Calculated properties

formula, space group, expt., method, remark, E_form [eV atom⁻¹]
Cd₇S₃SeTe₃, R3m, -, HSE06, -, -0.66
SrCaMgTeO6, Cm, -, HSE06, -, -2.34
AlCl₂GaO₂, Pmm2, -, r²SCAN+D3(BJ), -, -2.21
BeCd₂STe₂, I4̄m2, -, PBEsol, -, -0.41
FeNaO₆Pb₂, R3, -, r2SCAN, -, -1.26
MgO₄SrZn₂, I4̄2m, -, LDA, doubtful: it includes the strain energy of another functional's geometry, -2.26
Ge₄Mn, Im3̄m, -, PBEsol, -, 0.14
AlAs₄GaIn₂, I4̄, -, PET-OMat-S+D3(BJ) (machine-learned potential), -, -0.25
BiCsI₆Pb, P312, -, r2SCAN, -, -1.04
CNb₂, P3̄m1, "CNb2 (phase not stated): formation enthalpy -45.4 kcal/mol, or -0.656 eV/atom (298 K)", MS1, -, -0.51
SrAgSn3, I4mm, -, HSE06, doubtful: it includes the strain energy of another functional's geometry, -0.31
Al₂Bi₄Ga₃Sb, P1, -, r²SCAN+D4, -, -0.03
N₄Ti₃, R3̄m, -, PET-OMat-S (machine-learned potential), -, -1.31
HfPt₂S₆Se₂Zr, Cm, -, rVV10, -, -1.04
HfP₄Sc₃Ti₄, I4mm, -, GAM, -, -0.84
Al₄NbTi₃, C2, -, r²SCAN+SOC, doubtful: it includes the strain energy of another functional's geometry, -0.36
Ge₂Si, Imma, -, r²SCAN-L, doubtful: it includes the strain energy of another functional's geometry, 0.01
BiSSbTe₂, C2/m, -, SevenNet-0+D3(BJ) (machine-learned potential), -, -0.24
As₄BaCr₂Cu₂Sr, C222, -, r²SCAN+rVV10, doubtful: it includes the strain energy of another functional's geometry, -0.70
Hf₂RhZn, Fm3̄m, -, optPBE-vdW, -, -0.46
LaAlGa2O6, R-3, -, SevenNet-0 (machine-learned potential), -, -2.56
L12 AgCu₃, Pm3̄m, -, r2SCAN, -, 0.10
Ni₅O₁₆V₄Zn, C2/m, -, HSE06, -, -2.04
Al₃CuNiPt, P4mm, -, LDA, doubtful: it includes the strain energy of another functional's geometry, -0.62
A15 Nb₃Pt, -, -, PBEsol, -, -0.42
CaGaSc, P6₃/mmc, -, r2SCAN, -, -0.42
Co₂Ge₂TiZn, P3̄m1, -, vdW-DF2, -, -0.08
Al₂STe₂, Imm2, -, LDA, doubtful: it includes the strain energy of another functional's geometry, -0.60
Cs4CdHgBr2, Amm2, -, optB88-vdW, -, -1.13
CGa₂Mo₂, P6₃/mmc, -, HSE06, doubtful: it includes the strain energy of another functional's geometry, -0.18
CoCu₂Ni₃, P2/m, -, HSE06, doubtful, -0.05
GeSi₂Sn₃, Imm2, -, SG4, -, 0.12